First-principles data

Compound  Symmetry  System  Theory  Remark  Result
half-Heusler ZrCoSb  F-43m  (110) surface  RPBE  -  C adsorption energy (RPBE) 2.72 eV; CH3 adsorption energy using the revised PBE functional of Hammer, Hansen and Nørskov 0.00 eV; energy of adsorption of C minus that of CH3 using the Hammer–Hansen–Nørskov revised PBE (RPBE) functional 2.72 eV
PbPt2Sn(10-10) surface  P-6m2  -  RPBE  -  C adsorption energy (RPBE) 3.76 eV; CH3 adsorption energy using the revised PBE functional of Hammer, Hansen and Nørskov 0.73 eV; energy of adsorption of C minus that of CH3 using the Hammer–Hansen–Nørskov revised PBE (RPBE) functional 3.03 eV
YIr2B2  Fddd  (111) surface  RPBE  -  C adsorption energy (RPBE) 2.30 eV
SmNi4Si  Cmmm  (110) surface  RPBE  -  C adsorption energy (RPBE) 1.68 eV; O adsorption energy (RPBE) -1.81 eV; DFT-RPBE ΔΔE_ads(C − O) 3.49 eV
GaRhZn(010) surface  Fdd2  -  RPBE  -  C adsorption energy (RPBE) 2.97 eV; CH3 adsorption energy using the revised PBE functional of Hammer, Hansen and Nørskov 0.93 eV; energy of adsorption of C minus that of CH3 using the Hammer–Hansen–Nørskov revised PBE (RPBE) functional 2.04 eV
AsNi2Te2(0001) surface  P6_3mc  -  RPBE  -  C adsorption energy (RPBE) 3.92 eV; CH3 adsorption energy using the revised PBE functional of Hammer, Hansen and Nørskov 0.79 eV; energy of adsorption of C minus that of CH3 using the Hammer–Hansen–Nørskov revised PBE (RPBE) functional 3.13 eV
PPtTb(0001) surface  P-6m2  -  RPBE  -  C adsorption energy (RPBE) 2.79 eV
palladium diphosphide (PdP2)  C2/c  (100)-oriented surface  RPBE  -  C adsorption energy (RPBE) 2.96 eV; CH3 adsorption energy using the revised PBE functional of Hammer, Hansen and Nørskov -0.20 eV; energy of adsorption of C minus that of CH3 using the Hammer–Hansen–Nørskov revised PBE (RPBE) functional 3.16 eV
C3Hf4MoN2(0001) surface  R-3m  -  RPBE  -  C adsorption energy (RPBE) 2.31 eV
MgPd2(210) surface  Pnma  -  RPBE  -  C adsorption energy (RPBE) 2.64 eV
In3Pd4Sm(110) surface  Im-3m  -  RPBE  -  C adsorption energy (RPBE) 3.56 eV; CH3 adsorption energy using the revised PBE functional of Hammer, Hansen and Nørskov 0.95 eV; energy of adsorption of C minus that of CH3 using the Hammer–Hansen–Nørskov revised PBE (RPBE) functional 2.62 eV
Co2RuSb3Zr3(001) surface  I-4m2  -  RPBE  -  C adsorption energy (RPBE) 3.18 eV; CH3 adsorption energy using the revised PBE functional of Hammer, Hansen and Nørskov 0.26 eV; energy of adsorption of C minus that of CH3 using the Hammer–Hansen–Nørskov revised PBE (RPBE) functional 2.92 eV
ThCr2Si2-type As2Ni2Pr(103) surface  -  -  RPBE  -  C adsorption energy (RPBE) 3.13 eV; CH3 adsorption energy using the revised PBE functional of Hammer, Hansen and Nørskov 1.11 eV; energy of adsorption of C minus that of CH3 using the Hammer–Hansen–Nørskov revised PBE (RPBE) functional 2.01 eV
Ni2SbTe2(0001) surface  P6_3/mmc  -  RPBE  -  C adsorption energy (RPBE) 4.83 eV; CH3 adsorption energy using the revised PBE functional of Hammer, Hansen and Nørskov 1.54 eV; energy of adsorption of C minus that of CH3 using the Hammer–Hansen–Nørskov revised PBE (RPBE) functional 3.29 eV
Ni23B6  Fm-3m  (111) surface  RPBE  -  C adsorption energy (RPBE) 1.25 eV; O adsorption energy (RPBE) 0.11 eV; DFT-RPBE ΔΔE_ads(C − O) 1.14 eV
Pd4P  P-421c  (110) surface  RPBE  -  C adsorption energy (RPBE) 2.66 eV
Mg2P6Rh7Sc2(111) surface  Pn-3m  -  RPBE  -  C adsorption energy (RPBE) 2.85 eV; CH3 adsorption energy using the revised PBE functional of Hammer, Hansen and Nørskov 0.76 eV; energy of adsorption of C minus that of CH3 using the Hammer–Hansen–Nørskov revised PBE (RPBE) functional 2.09 eV
Ge2PPd6(11-22) surface  P3  -  RPBE  -  C adsorption energy (RPBE) 3.06 eV; CH3 adsorption energy using the revised PBE functional of Hammer, Hansen and Nørskov 0.84 eV; energy of adsorption of C minus that of CH3 using the Hammer–Hansen–Nørskov revised PBE (RPBE) functional 2.22 eV
AsNiTa(210) surface  Pnma  -  RPBE  -  C adsorption energy (RPBE) 1.95 eV; O adsorption energy (RPBE) -0.94 eV; DFT-RPBE ΔΔE_ads(C − O) 2.89 eV
Pd2As3Se  P21  (001) surface  RPBE  -  C adsorption energy (RPBE) 3.68 eV; CH3 adsorption energy using the revised PBE functional of Hammer, Hansen and Nørskov 0.52 eV; energy of adsorption of C minus that of CH3 using the Hammer–Hansen–Nørskov revised PBE (RPBE) functional 3.16 eV
PdPtZn2(111) surface  P4/mmm  -  RPBE  -  C adsorption energy (RPBE) 4.00 eV; CH3 adsorption energy using the revised PBE functional of Hammer, Hansen and Nørskov 0.97 eV; energy of adsorption of C minus that of CH3 using the Hammer–Hansen–Nørskov revised PBE (RPBE) functional 3.03 eV
InPt2Sn2(0001) surface  P6_3/mmc  -  RPBE  -  C adsorption energy (RPBE) 4.58 eV; CH3 adsorption energy using the revised PBE functional of Hammer, Hansen and Nørskov 0.96 eV; energy of adsorption of C minus that of CH3 using the Hammer–Hansen–Nørskov revised PBE (RPBE) functional 3.63 eV
Ga3LaPd2(10-10) surface  P6/mmm  -  RPBE  -  C adsorption energy (RPBE) 2.67 eV
PbPt2Sn2(10-10) surface  P6_3/mmc  -  RPBE  relaxed again to a volume 11% larger than its try's  C adsorption energy (RPBE) 3.80 eV; CH3 adsorption energy using the revised PBE functional of Hammer, Hansen and Nørskov 0.89 eV; energy of adsorption of C minus that of CH3 using the Hammer–Hansen–Nørskov revised PBE (RPBE) functional 2.91 eV